Relaxed structures from a DFT study of these cases:
- a Se vacancy with added F near the interface of h-BN on monolayer WSe2
- a Se vacancy near the interface of h-BN on monolayer WSe2

They can include metastable forms and reference structures, such as a clean host or a free molecule. Learned potentials proposed many of the starting structures, and made any amorphous part.

A periodic cell (B84FN84Se31W16, charge -1), relaxed in r2SCAN+rVV10:
216
Lattice="13.1978 0 0 0 11.4296 0 0 0 16.7688" pbc="T T T"
Se 5.002 1.296 1.403
Se 3.337 4.177 1.52
Se 6.662 4.176 1.52
Se 8.255 1.25 1.63
Se 1.751 1.252 1.632
Se 11.599 1.275 1.632
Se 0.048 4.14 1.591
Se 9.954 4.141 1.591
Se 1.698 7.02 1.584
Se 5.003 7.036 1.569
Se 8.301 7.02 1.584
Se 11.601 7.015 1.61
Se 0.049 9.874 1.621
Se 3.346 9.932 1.638
Se 6.656 9.931 1.637
Se 9.954 9.872 1.619
W 4.999 3.133 3.075
W 1.731 3.204 3.229
W 8.272 3.201 3.227
W 3.364 6.058 3.226
W 6.64 6.057 3.226
W 0.064 0.328 3.297
W 9.94 0.323 3.296
W 6.465 0.45 3.269
W 3.54 0.451 3.268
W 11.601 3.195 3.269
W 0.065 6.048 3.256
W 9.937 6.049 3.257
W 1.688 8.903 3.271
W 5.001 8.918 3.254
W 8.317 8.902 3.271
W 11.6 8.917 3.284
Se 6.568 4.073 4.849
F 5.006 0.794 4.9
Se 1.807 1.312 4.916
Se 8.199 1.31 4.915
Se 11.598 1.298 4.948
Se 0.081 4.138 4.913
Se 3.434 4.076 4.852
Se 9.919 4.138 4.911
Se 1.726 6.98 4.923
Se 5.002 7.004 4.903
Se 8.274 6.982 4.923
Se 11.601 6.988 4.923
Se 3.369 9.905 4.898
Se 6.633 9.905 4.898
Se 0.063 9.857 4.954
Se 9.94 9.856 4.956
B 2.496 0.157 8.342
N 3.909 0.428 8.312
B 6.737 0.973 8.329
B 4.382 1.788 8.296
N 5.796 2.061 8.299
B 2.025 2.604 8.348
N 3.438 2.876 8.318
B 6.266 3.421 8.306
N 7.682 3.693 8.329
B 3.909 4.237 8.317
N 5.323 4.51 8.319
B 1.553 5.054 8.342
B 8.152 5.054 8.335
N 2.967 5.327 8.336
B 5.794 5.87 8.341
N 7.209 6.142 8.34
B 7.681 7.503 8.349
N 6.738 8.591 8.349
B 2.968 9.137 8.343
N 4.382 9.408 8.34
B 7.208 9.953 8.343
N 2.024 10.225 8.348
B 4.853 10.77 8.316
N 6.267 11.042 8.334
B 9.093 0.157 8.366
N 10.508 0.428 8.366
B 0.14 0.973 8.375
N 1.553 1.244 8.381
N 8.152 1.244 8.376
B 10.981 1.789 8.362
N 12.395 2.062 8.375
B 8.623 2.604 8.351
N 10.038 2.877 8.358
B 12.866 3.422 8.36
N 1.083 3.694 8.355
B 10.508 4.238 8.354
N 11.922 4.511 8.362
N 9.566 5.327 8.357
B 12.393 5.871 8.372
N 0.61 6.143 8.357
B 3.439 6.687 8.354
B 10.038 6.688 8.376
N 4.852 6.959 8.375
N 11.451 6.959 8.405
B 1.082 7.503 8.357
N 2.496 7.777 8.358
N 9.095 7.777 8.37
B 5.324 8.319 8.352
B 11.923 8.319 8.385
N 0.139 8.591 8.373
B 9.566 9.137 8.367
N 10.981 9.408 8.38
B 0.611 9.953 8.36
N 8.623 10.225 8.36
B 11.452 10.769 8.368
N 12.865 11.042 8.372
N 2.495 0.168 11.614
N 9.093 0.168 11.626
B 3.909 0.44 11.605
B 10.507 0.44 11.632
N 0.138 0.985 11.63
N 6.737 0.985 11.605
B 1.552 1.257 11.618
B 8.15 1.257 11.615
N 4.38 1.801 11.598
N 10.979 1.801 11.632
B 5.794 2.073 11.599
B 12.393 2.073 11.63
N 2.023 2.617 11.613
N 8.622 2.617 11.616
B 3.437 2.889 11.603
B 10.036 2.889 11.626
N 6.265 3.434 11.6
N 12.864 3.434 11.629
B 1.081 3.706 11.62
B 7.679 3.706 11.61
N 3.909 4.25 11.603
N 10.507 4.25 11.629
B 5.323 4.522 11.602
B 11.921 4.522 11.631
N 1.552 5.067 11.62
N 8.151 5.067 11.616
B 2.966 5.339 11.612
B 9.565 5.339 11.626
N 5.794 5.883 11.608
N 12.393 5.883 11.634
B 0.609 6.155 11.628
B 7.208 6.155 11.614
N 3.437 6.699 11.614
N 10.036 6.699 11.633
B 4.851 6.972 11.611
B 11.45 6.971 11.636
N 1.08 7.516 11.629
N 7.679 7.516 11.622
B 2.495 7.788 11.621
B 9.093 7.788 11.63
N 5.323 8.332 11.614
N 11.921 8.332 11.639
B 0.138 8.604 11.634
B 6.736 8.604 11.617
N 2.966 9.149 11.618
N 9.565 9.149 11.634
B 4.38 9.421 11.612
B 10.979 9.421 11.638
N 0.609 9.965 11.632
N 7.208 9.965 11.618
B 2.023 10.237 11.621
B 8.622 10.237 11.626
N 4.851 10.781 11.607
N 11.45 10.781 11.638
B 6.265 11.054 11.608
B 12.864 11.054 11.634
N 5.796 2.077 14.845
B 2.495 0.171 14.878
B 9.094 0.171 14.899
N 3.909 0.443 14.864
N 10.508 0.443 14.918
B 0.14 0.988 14.898
B 6.738 0.988 14.861
N 1.553 1.259 14.862
N 8.152 1.259 14.858
B 4.382 1.803 14.859
B 10.98 1.804 14.914
N 12.395 2.077 14.906
B 2.025 2.619 14.874
B 8.623 2.619 14.877
N 3.439 2.891 14.862
N 10.038 2.891 14.9
B 6.267 3.437 14.863
B 12.866 3.437 14.906
N 1.083 3.708 14.89
N 7.682 3.708 14.869
B 3.909 4.253 14.871
B 10.508 4.253 14.907
N 5.323 4.525 14.866
N 11.922 4.525 14.906
B 1.554 5.069 14.895
B 8.152 5.069 14.893
N 2.967 5.342 14.874
N 9.566 5.342 14.899
B 5.795 5.886 14.872
B 12.394 5.886 14.9
N 0.61 6.157 14.905
N 7.209 6.158 14.892
B 3.439 6.703 14.872
B 10.038 6.703 14.895
N 4.853 6.974 14.851
N 11.451 6.974 14.878
B 1.082 7.518 14.906
B 7.681 7.518 14.902
N 2.497 7.791 14.889
N 9.095 7.791 14.9
B 5.324 8.334 14.881
B 11.923 8.334 14.904
N 0.139 8.606 14.911
N 6.738 8.606 14.898
B 2.968 9.152 14.895
B 9.566 9.152 14.913
N 4.382 9.423 14.886
N 10.981 9.423 14.914
B 0.61 9.968 14.914
B 7.209 9.968 14.901
N 2.024 10.24 14.899
N 8.623 10.24 14.908
B 4.853 10.784 14.881
B 11.452 10.784 14.923
N 6.266 11.057 14.878
N 12.865 11.057 14.915

A periodic cell (B84FN84Se31W16, charge -1), relaxed in r2SCAN+rVV10:
216
Lattice="13.1978 0 0 0 11.4296 0 0 0 16.7688" pbc="T T T"
Se 4.621 0.875 1.404
Se 1.294 0.865 1.522
Se 2.959 9.421 1.529
Se 7.866 0.843 1.647
Se 11.208 0.879 1.589
Se 3.036 3.704 1.618
Se 6.221 3.709 1.643
Se 9.557 3.739 1.597
Se 12.876 3.733 1.589
Se 1.341 6.566 1.597
Se 4.628 6.59 1.592
Se 7.917 6.616 1.615
Se 11.219 6.584 1.612
Se 9.565 9.449 1.611
Se 12.86 9.435 1.591
Se 6.277 9.519 1.633
W 3.032 11.384 3.08
W 1.338 2.75 3.224
W 1.331 8.492 3.238
W 4.605 8.513 3.235
W 12.877 11.352 3.234
W 6.08 0.034 3.274
W 4.622 2.568 3.267
W 7.92 2.782 3.268
W 11.221 2.783 3.256
W 3.001 5.636 3.269
W 9.563 5.638 3.272
W 12.889 5.63 3.263
W 6.265 5.667 3.271
W 7.93 8.521 3.289
W 11.218 8.495 3.269
W 9.591 11.344 3.272
Se 1.434 0.845 4.855
Se 7.878 0.866 4.902
Se 11.251 0.882 4.925
F 5.053 1.132 4.902
Se 3.009 3.649 4.906
Se 6.239 3.708 4.899
Se 9.569 3.729 4.931
Se 12.902 3.709 4.907
Se 1.347 6.594 4.923
Se 4.618 6.62 4.928
Se 7.915 6.604 4.943
Se 11.23 6.58 4.927
Se 6.207 9.532 4.918
Se 9.579 9.457 4.949
Se 12.89 9.455 4.908
Se 3.004 9.556 4.86
B 2.612 0.29 8.313
N 4.025 0.561 8.296
B 0.256 1.106 8.337
B 6.853 1.106 8.331
N 1.669 1.379 8.343
B 4.497 1.921 8.309
N 5.911 2.194 8.324
B 2.141 2.738 8.337
N 3.555 3.01 8.339
B 6.381 3.554 8.336
B 12.981 3.555 8.348
N 1.197 3.827 8.344
B 4.025 4.37 8.337
N 5.439 4.644 8.35
B 1.668 5.187 8.348
N 3.082 5.46 8.338
B 3.554 6.821 8.346
N 2.611 7.908 8.337
B 5.439 8.453 8.349
B 3.083 9.27 8.317
N 4.497 9.541 8.318
B 0.726 10.086 8.335
B 7.324 10.086 8.344
N 2.139 10.359 8.322
B 4.968 10.903 8.299
N 6.382 11.175 8.321
N 12.981 11.175 8.335
B 9.209 0.29 8.373
N 10.623 0.561 8.383
N 8.268 1.379 8.374
B 11.095 1.921 8.367
N 12.509 2.194 8.351
B 8.739 2.738 8.365
N 10.153 3.01 8.376
N 7.796 3.827 8.354
B 10.624 4.371 8.362
N 12.037 4.644 8.366
B 8.266 5.187 8.363
N 9.681 5.46 8.36
B 5.91 6.004 8.372
B 12.509 6.004 8.379
N 0.725 6.275 8.379
N 7.324 6.275 8.388
B 10.153 6.821 8.37
N 4.968 7.093 8.377
N 11.567 7.093 8.393
B 1.197 7.636 8.357
B 7.795 7.636 8.371
N 9.21 7.909 8.368
B 12.039 8.453 8.372
N 0.255 8.725 8.365
N 6.854 8.725 8.361
B 9.681 9.27 8.361
N 11.096 9.542 8.363
N 8.738 10.359 8.364
B 11.566 10.903 8.356
N 2.6 0.288 11.597
N 9.199 0.288 11.628
B 4.014 0.56 11.598
B 10.613 0.56 11.628
N 0.243 1.104 11.613
N 6.842 1.104 11.614
B 1.657 1.377 11.604
B 8.256 1.377 11.623
N 4.485 1.921 11.6
N 11.084 1.921 11.629
B 5.899 2.193 11.609
B 12.498 2.193 11.622
N 2.129 2.737 11.607
N 8.727 2.737 11.63
B 3.543 3.009 11.605
B 10.142 3.009 11.632
N 6.371 3.554 11.618
N 12.97 3.554 11.624
B 1.186 3.826 11.616
B 7.785 3.826 11.628
N 4.014 4.37 11.612
N 10.613 4.37 11.636
B 5.428 4.642 11.618
B 12.027 4.642 11.631
N 1.657 5.186 11.62
N 8.256 5.186 11.635
B 3.071 5.459 11.616
B 9.67 5.458 11.637
N 5.899 6.003 11.624
N 12.498 6.003 11.632
B 0.715 6.275 11.624
B 7.313 6.275 11.63
N 3.543 6.819 11.616
N 10.142 6.819 11.639
B 4.957 7.091 11.618
B 11.556 7.091 11.634
N 1.186 7.636 11.62
N 7.785 7.636 11.632
B 2.6 7.908 11.614
B 9.199 7.908 11.635
N 5.428 8.452 11.616
N 12.027 8.452 11.631
B 0.243 8.724 11.621
B 6.842 8.724 11.622
N 3.071 9.268 11.605
N 9.67 9.268 11.634
B 4.485 9.541 11.606
B 11.084 9.541 11.631
N 0.715 10.085 11.613
N 7.313 10.085 11.621
B 2.129 10.357 11.604
B 8.727 10.357 11.627
N 4.957 10.901 11.601
N 11.556 10.901 11.627
B 6.371 11.174 11.61
B 12.97 11.173 11.617
B 2.598 0.282 14.843
N 4.011 0.553 14.825
N 1.656 1.371 14.842
B 9.197 0.282 14.892
N 10.61 0.553 14.883
B 0.242 1.098 14.884
B 6.84 1.098 14.888
N 8.255 1.371 14.883
B 4.484 1.913 14.855
B 11.083 1.913 14.897
N 5.898 2.186 14.877
N 12.497 2.186 14.898
B 2.128 2.73 14.867
B 8.726 2.73 14.902
N 3.542 3.002 14.861
N 10.141 3.002 14.9
B 6.368 3.547 14.901
B 12.968 3.547 14.904
N 1.185 3.819 14.894
N 7.783 3.819 14.913
B 4.012 4.362 14.892
B 10.611 4.363 14.916
N 5.426 4.636 14.894
N 12.025 4.636 14.903
B 1.655 5.18 14.897
B 8.254 5.18 14.917
N 3.07 5.452 14.902
N 9.668 5.452 14.926
B 5.897 5.996 14.89
B 12.496 5.996 14.892
N 0.712 6.268 14.879
N 7.311 6.268 14.893
B 3.541 6.813 14.892
B 10.14 6.813 14.916
N 4.955 7.085 14.874
N 11.554 7.085 14.888
B 1.184 7.628 14.885
B 7.783 7.628 14.905
N 2.598 7.901 14.887
N 9.197 7.901 14.918
B 5.427 8.445 14.885
B 12.026 8.445 14.897
N 0.242 8.717 14.883
N 6.841 8.717 14.892
B 3.069 9.262 14.881
B 9.668 9.262 14.917
N 4.484 9.534 14.877
N 11.083 9.534 14.91
B 0.713 10.078 14.886
B 7.311 10.078 14.902
N 2.126 10.351 14.865
N 8.725 10.351 14.905
B 4.954 10.895 14.867
B 11.554 10.895 14.902
N 6.369 11.167 14.889
N 12.968 11.167 14.897

A periodic cell (B84FN84Se31W16, charge -1), relaxed in r2SCAN+rVV10:
216
Lattice="13.1978 0 0 0 11.4296 0 0 0 16.7688" pbc="T T T"
Se 5.131 1.148 1.403
Se 8.457 1.147 1.523
Se 6.79 9.702 1.528
Se 1.882 1.125 1.644
Se 11.738 1.153 1.588
Se 0.187 4.015 1.596
Se 3.527 3.99 1.642
Se 6.709 3.98 1.618
Se 10.07 4.014 1.589
Se 8.409 6.843 1.598
Se 1.835 6.889 1.611
Se 5.125 6.872 1.591
Se 11.73 6.865 1.612
Se 0.185 9.727 1.611
Se 10.083 9.712 1.594
Se 3.469 9.795 1.631
W 6.721 0.234 3.081
W 10.07 0.201 3.236
W 8.41 3.03 3.224
W 5.144 8.795 3.235
W 8.416 8.77 3.24
W 0.162 0.193 3.271
W 3.668 0.313 3.271
W 5.125 2.844 3.265
W 1.828 3.062 3.265
W 11.725 3.058 3.256
W 0.191 5.915 3.271
W 3.489 5.948 3.269
W 6.749 5.914 3.27
W 10.064 5.909 3.264
W 1.82 8.793 3.287
W 11.73 8.775 3.27
Se 1.871 1.149 4.901
Se 8.314 1.127 4.858
Se 11.698 1.157 4.926
F 4.697 1.411 4.904
Se 6.734 3.926 4.904
Se 0.176 4.006 4.93
Se 3.509 3.989 4.898
Se 10.044 3.99 4.907
Se 1.838 6.877 4.944
Se 5.133 6.902 4.928
Se 8.403 6.869 4.924
Se 11.722 6.861 4.927
Se 0.173 9.736 4.947
Se 10.054 9.731 4.91
Se 3.536 9.809 4.915
Se 6.743 9.838 4.861
B 2.468 0.201 8.341
B 9.065 0.2 8.345
N 3.881 0.471 8.316
B 6.708 1.017 8.32
B 4.353 1.832 8.305
N 5.767 2.105 8.307
N 3.41 2.92 8.339
B 6.238 3.465 8.32
N 7.653 3.737 8.348
B 3.881 4.28 8.333
N 5.295 4.554 8.33
B 8.123 5.098 8.342
N 7.18 6.186 8.344
B 7.652 7.547 8.345
N 6.709 8.635 8.347
B 7.18 9.997 8.328
N 1.996 10.269 8.347
N 8.594 10.269 8.338
B 4.824 10.813 8.32
N 6.238 11.085 8.319
N 10.48 0.472 8.35
B 0.111 1.017 8.366
N 1.524 1.288 8.378
N 8.123 1.288 8.359
B 10.952 1.833 8.354
N 12.366 2.106 8.367
B 1.997 2.648 8.36
B 8.594 2.648 8.353
N 10.009 2.92 8.361
B 12.838 3.466 8.363
N 1.054 3.737 8.371
B 10.48 4.281 8.354
N 11.894 4.554 8.362
B 1.525 5.098 8.356
N 2.938 5.371 8.351
N 9.537 5.371 8.353
B 5.765 5.914 8.35
B 12.365 5.915 8.373
N 0.581 6.186 8.364
B 3.41 6.731 8.366
B 10.009 6.732 8.37
N 4.823 7.003 8.386
N 11.422 7.003 8.4
B 1.054 7.547 8.366
N 2.467 7.82 8.369
N 9.066 7.82 8.361
B 5.295 8.363 8.362
B 11.894 8.363 8.383
N 0.11 8.635 8.377
B 2.939 9.181 8.353
B 9.537 9.181 8.353
N 4.354 9.452 8.357
N 10.952 9.452 8.372
B 0.582 9.996 8.357
B 11.423 10.813 8.355
N 12.837 11.086 8.359
N 2.461 0.208 11.617
N 9.059 0.208 11.614
B 3.875 0.48 11.608
B 10.473 0.48 11.622
N 0.104 1.024 11.628
N 6.703 1.025 11.601
B 1.518 1.297 11.622
B 8.117 1.297 11.608
N 4.346 1.841 11.605
N 10.945 1.841 11.625
B 5.76 2.113 11.603
B 12.359 2.113 11.629
N 1.989 2.657 11.622
N 8.588 2.657 11.613
B 3.403 2.929 11.613
B 10.002 2.929 11.622
N 6.231 3.474 11.606
N 12.83 3.474 11.632
B 1.047 3.746 11.629
B 7.645 3.746 11.611
N 3.875 4.29 11.617
N 10.474 4.29 11.628
B 5.289 4.562 11.612
B 11.888 4.562 11.633
N 1.518 5.107 11.632
N 8.117 5.107 11.618
B 2.932 5.379 11.625
B 9.531 5.379 11.625
N 5.76 5.923 11.617
N 12.359 5.923 11.637
B 0.575 6.195 11.635
B 7.174 6.195 11.617
N 3.403 6.739 11.626
N 10.002 6.739 11.63
B 4.817 7.012 11.619
B 11.416 7.011 11.634
N 1.046 7.556 11.635
N 7.645 7.556 11.618
B 2.461 7.828 11.628
B 9.059 7.828 11.623
N 5.289 8.372 11.616
N 11.888 8.372 11.635
B 0.104 8.644 11.634
B 6.703 8.644 11.614
N 2.932 9.189 11.623
N 9.531 9.189 11.623
B 4.346 9.461 11.614
B 10.945 9.461 11.629
N 0.575 10.005 11.631
N 7.174 10.005 11.609
B 1.989 10.277 11.624
B 8.588 10.277 11.614
N 4.817 10.821 11.607
N 11.416 10.821 11.628
B 6.231 11.094 11.604
B 12.83 11.094 11.629
N 8.113 1.294 14.838
N 5.758 2.112 14.849
B 2.457 0.206 14.886
B 9.056 0.206 14.878
N 3.871 0.477 14.869
N 10.47 0.478 14.9
B 0.101 1.023 14.898
B 6.7 1.023 14.851
N 1.514 1.294 14.872
B 4.343 1.838 14.869
B 10.942 1.838 14.901
N 12.356 2.111 14.901
B 1.987 2.654 14.884
B 8.585 2.654 14.868
N 3.401 2.926 14.878
N 9.999 2.926 14.889
B 6.229 3.472 14.874
B 12.828 3.472 14.908
N 1.045 3.743 14.897
N 7.644 3.743 14.874
B 3.872 4.287 14.898
B 10.47 4.287 14.909
N 5.285 4.56 14.889
N 11.884 4.56 14.914
B 1.515 5.104 14.916
B 8.114 5.104 14.9
N 2.929 5.377 14.911
N 9.528 5.377 14.906
B 5.756 5.921 14.888
B 12.355 5.921 14.91
N 0.572 6.192 14.921
N 7.171 6.192 14.898
B 3.401 6.737 14.896
B 9.999 6.737 14.897
N 4.814 7.009 14.866
N 11.413 7.009 14.882
B 1.044 7.553 14.916
B 7.642 7.553 14.892
N 2.458 7.826 14.903
N 9.057 7.826 14.894
B 5.286 8.369 14.872
B 11.885 8.369 14.895
N 0.101 8.641 14.906
N 6.7 8.641 14.87
B 2.93 9.187 14.899
B 9.528 9.187 14.895
N 4.344 9.458 14.876
N 10.943 9.458 14.89
B 0.572 10.002 14.912
B 7.171 10.002 14.88
N 1.986 10.275 14.903
N 8.585 10.275 14.886
B 4.814 10.819 14.875
B 11.413 10.819 14.907
N 6.228 11.092 14.868
N 12.827 11.091 14.911

A periodic cell (B84FN84Se31W16, net moment 1 μB), relaxed in r2SCAN+rVV10:
216
Lattice="13.1978 0 0 0 11.4296 0 0 0 16.7688" pbc="T T T"
Se 8.87 1.836 1.502
Se 7.178 10.329 1.505
Se 2.22 1.814 1.584
Se 5.533 1.811 1.562
Se 12.13 1.821 1.581
Se 0.565 4.69 1.589
Se 3.874 4.69 1.582
Se 7.117 4.672 1.585
Se 10.458 4.678 1.589
Se 5.505 7.54 1.598
Se 8.805 7.508 1.588
Se 12.112 7.536 1.596
Se 2.216 7.557 1.604
Se 0.573 10.396 1.603
Se 3.851 10.438 1.595
Se 10.47 10.384 1.584
W 7.245 0.818 3.095
W 3.88 0.923 3.244
W 10.462 0.878 3.23
W 2.224 3.728 3.247
W 5.477 3.695 3.239
W 8.784 3.707 3.229
W 12.113 3.722 3.249
W 8.8 9.428 3.233
W 5.519 9.475 3.238
W 0.569 0.877 3.263
W 0.566 6.593 3.262
W 3.86 6.588 3.264
W 7.151 6.567 3.26
W 10.457 6.579 3.257
W 12.116 9.44 3.259
W 2.229 9.465 3.274
F 5.2 2.011 4.547
Se 2.229 1.835 4.92
Se 8.743 1.802 4.871
Se 12.095 1.821 4.916
Se 7.126 4.625 4.908
Se 0.565 4.678 4.915
Se 3.868 4.669 4.92
Se 10.439 4.659 4.903
Se 2.217 7.549 4.93
Se 8.797 7.534 4.917
Se 12.105 7.535 4.925
Se 5.513 7.562 4.912
Se 0.564 10.402 4.93
Se 10.446 10.4 4.899
Se 3.902 10.46 4.918
Se 7.151 10.46 4.877
B 2.349 0.009 8.34
B 8.948 0.009 8.328
N 3.763 0.282 8.321
N 10.362 0.282 8.341
B 6.591 0.825 8.305
N 8.005 1.097 8.319
B 4.235 1.642 8.306
N 5.648 1.914 8.288
B 1.878 2.458 8.344
B 8.477 2.457 8.322
N 3.292 2.731 8.322
N 9.891 2.731 8.334
B 6.12 3.274 8.304
N 7.534 3.546 8.319
B 3.763 4.091 8.329
B 10.362 4.091 8.344
N 5.178 4.363 8.318
N 11.777 4.363 8.35
B 8.005 4.907 8.335
B 5.648 5.724 8.333
N 7.063 5.997 8.334
B 5.177 8.172 8.346
N 6.591 8.445 8.34
N 4.234 9.261 8.346
B 7.062 9.806 8.33
N 8.477 10.078 8.332
B 4.705 10.622 8.327
N 6.119 10.894 8.319
B 13.189 0.826 8.369
N 1.406 1.097 8.35
B 10.834 1.642 8.354
N 12.248 1.914 8.385
B 12.719 3.274 8.365
N 0.935 3.546 8.356
B 1.406 4.907 8.354
N 2.82 5.18 8.352
N 9.418 5.18 8.351
B 12.247 5.724 8.354
N 0.464 5.997 8.356
B 3.291 6.54 8.368
B 9.89 6.54 8.368
N 4.705 6.812 8.351
N 11.304 6.812 8.363
B 0.936 7.357 8.372
B 7.535 7.357 8.354
N 2.349 7.629 8.393
N 8.948 7.629 8.383
B 11.776 8.173 8.36
N 13.191 8.446 8.361
B 2.821 8.989 8.366
B 9.419 8.989 8.359
N 10.834 9.261 8.356
B 0.463 9.806 8.358
N 1.878 10.078 8.352
B 11.304 10.622 8.353
N 12.718 10.895 8.362
N 2.35 0.017 11.62
N 8.948 0.017 11.609
B 3.764 0.289 11.612
B 10.363 0.289 11.616
N 6.592 0.833 11.601
N 13.191 0.833 11.624
B 1.407 1.105 11.621
B 8.006 1.105 11.604
N 4.235 1.649 11.607
N 10.834 1.649 11.617
B 5.649 1.922 11.603
B 12.248 1.922 11.622
N 1.878 2.466 11.62
N 8.477 2.466 11.606
B 3.292 2.738 11.613
B 9.891 2.738 11.613
N 6.12 3.282 11.603
N 12.719 3.282 11.624
B 0.935 3.554 11.624
B 7.534 3.554 11.606
N 3.764 4.098 11.615
N 10.363 4.098 11.618
B 5.178 4.371 11.61
B 11.777 4.371 11.624
N 1.407 4.915 11.627
N 8.006 4.915 11.612
B 2.821 5.187 11.623
B 9.42 5.187 11.617
N 5.649 5.731 11.615
N 12.248 5.731 11.628
B 0.464 6.003 11.63
B 7.063 6.003 11.614
N 3.292 6.548 11.625
N 9.891 6.548 11.622
B 4.706 6.82 11.62
B 11.305 6.82 11.627
N 0.935 7.364 11.632
N 7.534 7.364 11.617
B 2.35 7.636 11.628
B 8.948 7.636 11.619
N 5.178 8.181 11.618
N 11.777 8.181 11.629
B 6.592 8.453 11.615
B 13.191 8.453 11.63
N 2.821 8.997 11.626
N 9.42 8.997 11.619
B 4.235 9.269 11.619
B 10.834 9.269 11.623
N 0.464 9.813 11.629
N 7.063 9.813 11.61
B 1.878 10.085 11.625
B 8.477 10.085 11.612
N 4.706 10.63 11.612
N 11.305 10.63 11.623
B 6.12 10.902 11.606
B 12.719 10.902 11.625
B 2.355 0.016 14.905
B 8.954 0.016 14.885
N 3.769 0.289 14.899
N 10.368 0.289 14.892
B 6.597 0.832 14.865
B 13.196 0.832 14.885
N 1.412 1.104 14.897
N 8.011 1.104 14.873
B 4.241 1.649 14.882
B 10.84 1.649 14.878
N 5.655 1.921 14.853
N 12.254 1.921 14.863
B 1.884 2.464 14.898
B 8.483 2.465 14.879
N 3.298 2.737 14.898
N 9.897 2.738 14.882
B 6.126 3.281 14.876
B 12.725 3.281 14.887
N 0.942 3.553 14.9
N 7.54 3.553 14.883
B 3.769 4.098 14.899
B 10.368 4.098 14.892
N 5.184 4.37 14.898
N 11.783 4.37 14.902
B 1.412 4.914 14.905
B 8.011 4.914 14.891
N 2.826 5.186 14.9
N 9.425 5.187 14.89
B 5.655 5.731 14.9
B 12.253 5.731 14.907
N 0.47 6.003 14.911
N 7.069 6.003 14.898
B 3.297 6.547 14.89
B 9.896 6.547 14.883
N 4.712 6.818 14.897
N 11.31 6.818 14.899
B 0.942 7.364 14.9
B 7.541 7.364 14.884
N 2.356 7.636 14.878
N 8.954 7.636 14.863
B 5.184 8.179 14.897
B 11.782 8.179 14.902
N -0.001 8.452 14.911
N 6.598 8.452 14.893
B 2.827 8.996 14.895
B 9.426 8.996 14.88
N 4.241 9.268 14.899
N 10.84 9.268 14.894
B 0.47 9.813 14.908
B 7.069 9.813 14.886
N 1.885 10.085 14.91
N 8.483 10.085 14.885
B 4.712 10.629 14.893
B 11.311 10.629 14.896
N 6.125 10.901 14.88
N 12.724 10.901 14.899
